First-principles data

Formula, Space group, System, Functional, Remark, Result
"SiBCN (amorphous, 8 at% H, model formula Si28B24N54C8H10)", -, "reaction Si-N + HF → Si-F + H-N of one molecule with one Si-N bond, initial state with the molecule next to one typical site: 1.78 Å bond, target Si with 4 N neighbors, leaving N with 3 Si neighbors, angles to the bond 111° and 122°", r2SCAN+rVV10, the glass is a bond-switching model, distance between the attacked Si and the leaving N 1.80 Å; Si–F_mol distance at the attacked Si 3.05 Å; separation of the migrating hydrogen from the molecule-derived fluorine 1.05 Å; N(leaving)–H(transferred) distance 2.99 Å
gas-phase protonolysis TS for HfI4 + CH3OH → Hf(CH3O)I3 + HI, -, singlet pathway, ωB97X-D3(BJ), -, absolute value of the imaginary frequency 544 cm-1; net Hirshfeld charge on the first reactant moiety 0.00 e
gaseous BMe(NMe2)⁺, -, "singlet, cation of: (dimethylamido)(methyl)boron", ωB97X-D3(BJ), -, zero-point energy 3.356 eV
Ce-alloyed polar Pca2₁ ZrO2 with Ce on 6.25% of cation sites, -, "Zr30Ce2O64 SQS supercell, one configuration, matched to the polar phase's (111) plane at -2% biaxial strain, own lowest-energy orientation", HSE06 on r2SCAN+rVV10 geometries, not checked against measurements, theoretical electronic band gap (counting any defect levels) 4.06 eV
GaAl7N8, Cm, "interstitial Ru, an ordered alloy", G0W0 from r2SCAN + r2SCAN relaxation energies, a lower state may be missing; less sure for a partly filled d or f shell; the host's gap may be too narrow; not converged with the cell's size; not checked against measurements, E(2-/-) - E_VBM 5.13 eV
bare Co(0001) surface, -, "O atom (bonded to H and C, and to Co of the surface) of intact adsorbed EtOH, θ = 1.19 nm⁻²", r2SCAN+rVV10, -, r(O-H) 0.97 Å; r(O-C) 1.45 Å; interatomic distance of the O-Co bond (adsorbate to substrate) 2.12 Å; vertical distance above the highest heavy atom of the adsorbate-free surface 2.3 Å
reaction 1/2 Mo(s) + H2O(g) → 1/2 MoO2(s) + H2(g), -, -, optB88-vdW//rev-vdW-DF2, not checked against measurements, "ΔE_el for the reaction -0.90 eV; Δ_rG at 200 °C, p_i = 1 bar for every gas -0.86 eV; Δ_rG at 300 °C, p_i = 1 bar for every gas -0.81 eV; Δ_rG at 400 °C, p_i = 1 bar for every gas -0.77 eV"
Si2N2O on a Si(001) substrate, -, "Si dangling bond (backed by three Si, a centre of the Pb family) near the interface, 0.8 Å into the Si from interface 1, total charge +1, reaction: Si-H + H on an anion → bare Si + H2", HISS, one path at one site in one model; the H2 is bound to the site; the same calculation in HSE06 missed its lab check, "initial-state energy relative to the isolated neutral dangling bond, gas-phase H2 and a hole at the Si valence-band maximum -0.24 eV; transition-state energy relative to the isolated neutral dangling bond, gas-phase H2 and a hole at the Si valence-band maximum 0.43 eV; final-state energy minus the summed energies of the lone neutral dangling bond, gas-phase H2 and a hole at the Si valence band edge -0.03 eV"